Calculated properties

Within HISS + one-dimensional multiphonon theory with HSE06 coupling, the fluorine–vacancy complex (F(O)–V(O)) in sapphire (Al2O3) (μ_tot(q = +1) = 0 μB, μ_tot(q = 0) = 1 μB, q = +1 in a metastable atomic configuration) (remark: from an extrapolated curve; such values missed their lab check badly, and real capture can be far faster) is found to have an electron capture cross-section σn at room temperature via direct multiphonon emission, defect charge q = +1 before capture of 3.6e-14 cm².
The vacancy–lithium complex (V(Ge)–Li(i)) in Ge-I (spin magnetic moments of 1 and 0 μB in charge states -2 and -3, respectively) was studied in HISS + one-dimensional multiphonon theory with HSE06 coupling (remark: from an extrapolated curve; other routes probably dominate; such values missed their lab check badly, and real capture can be far faster), where its hole trapping cross-section at room temperature, direct multiphonon mechanism, trap charge -3 before capture equals 2.9e-17 cm².